rutile tin(IV) oxide, substitutional Fe impurity at the Sn site, ground-state configuration in each charge state by DD-r2SCAN (remark: the supercell may bias an open shell's anisotropy; not checked against measurements) -> slope of the formation energy with tensile biaxial strain in the (001) plane (charge 0) 13 meV/%, slope of the formation energy with tensile strain under uniaxial stress along [100] (charge 0) 3 meV/%
H-passivated Si(001)-2×1, reaction CH3(g) + H* → CH4(g) (abstraction by a radical) at a surface Ge atom next to Si, A<sub>cell</sub> = 2.36 nm² by HSE06-D3(BJ)//r2SCAN+rVV10 (remark: not checked against measurements) -> adsorption energy before reaction (negative if bound) -0.16 eV, reaction energy (from the separated reactants to the separated products) -1.57 eV, reaction energy (from the separated reactants to the adsorbed products, before desorption) -1.73 eV, desorption energy of the gaseous product 0.17 eV
AlMe2(OiPr) adsorbed on amorphous Al2O3 with 7.2 F per nm², coverage 0.90 × 10¹⁴ cm⁻², molecular state by r2SCAN+rVV10 (remark: one small patch, and a learned potential made the glass; the surface is metastable, as it has a lower form; a bond of the surface opens) -> deformation energy of the surface 1.61 eV, deformation energy of the adsorbate 1.07 eV, interaction energy of the deformed adsorbate and surface -5.48 eV, nonlocal dispersion term of the adsorption energy -0.44 eV
reaction of ZrBr<sub>4</sub>(g) with 2 SiCl<sub>4</sub>(g) and 6 H<sub>2</sub>(g) to give ZrSi<sub>2</sub>(s), 4 HBr(g) and 8 HCl(g) by RPBE//rev-vdW-DF2 (remark: this method missed its lab check, putting depositions too far uphill) -> electronic reaction energy 9.14 eV, reaction free energy with each gas at 1 bar (200 °C) 6.85 eV, reaction free energy with each gas at 1 bar (300 °C) 6.38 eV, reaction free energy with each gas at 1 bar (400 °C) 5.92 eV